Calculated properties

Crystal & Symmetry & Theory & Result \\
\hline
LaMgCu17 & R3m & r2SCAN meta-GGA & enthalpy of formation -0.03 eV per atom \\
Pr2Pd2Pb & P4/mbm & r2SCAN meta-GGA & real part of the dielectric function at 633 nm 1.5; ε″(633 nm) 16 \\
LaRhIrGa2 intermetallic & P4/nmm & r2SCAN meta-GGA & unscreened Drude plasma energy 3.75 eV; minimum principal-axis bare plasma energy ħω_p,min 2.76 eV; lowest bulk plasmon energy 13.54 eV; opaque-surface solar absorptance α_sol 42 %; visible transmittance T_vis at a film thickness of 10 nm 21 %; hyperbolic window width 0.00 eV \\
BaMgAgZn2 intermetallic & Imm2 & r2SCAN meta-GGA & modulus of rigidity 12.4 GPa; Young's modulus 33.7 GPa; Poisson ratio 0.36; mass per unit volume 5.49 g/cm^3; bulk modulus under hydrostatic loading 41.4 GPa; A_U 1.1 \\
Zr6AuTe2 & P-62m & r2SCAN meta-GGA & computed E_g^SOC 0.00 eV \\
HfPd3Al2 & P-3m1 & r2SCAN meta-GGA & ħω_p 4.20 eV; root-mean-square Fermi velocity 5.15 ×10⁵ m/s; bulk resistivity × electron mean free path 15.3 ×10⁻¹⁶ Ω m²; lowest Drude plasma frequency 3.67 eV; ω_p,max 4.44 eV; ρλ along the most favorable axis 13.9 ×10⁻¹⁶ Ω m² \\
Ni15Zn4Ga intermetallic & P4/mmm & r2SCAN meta-GGA & magnetization M 0.34 μB/atom \\
YTe3 (yttrium telluride) & Cmcm & r2SCAN+rVV10 & elastic stiffness C44 14.5 GPa; elastic stiffness C55 53.0 GPa; elastic stiffness C66 15.4 GPa \\
BaSi2P2 & P42mc & r2SCAN shifted to the HSE06 gap & n(0) 3.10; high-frequency dielectric constant 9.60; refractive index at 589 nm 3.76; long-wavelength birefringence 0.179; birefringence at a wavelength of 589 nm 0.262; photon energy hν at the 1 per micron onset of direct absorption 2.02 eV \\
NiAl6Ge2 (nickel aluminum germanide) & P-62m & r2SCAN meta-GGA & shortest Ni–Al distance 2.46 angstrom; shortest Al–Ge distance 2.56 angstrom \\
BaMgAg4Zn2 & R-3m & r2SCAN meta-GGA & spectral position of the reflectivity minimum 460 nm; reflectivity at the dip 54 % \\
ordered LiBr0.75Cl0.25 & Pmn21 & r2SCAN meta-GGA & 4p-projected electron count per Br site in the occupied bands 5.7; centroid of the occupied Br 4p PDOS (E_VBM = 0) -0.80 eV; 3p-projected electron count per Cl site in the occupied bands 5.8; centroid of the occupied Cl 3p PDOS (E_VBM = 0) -1.62 eV \\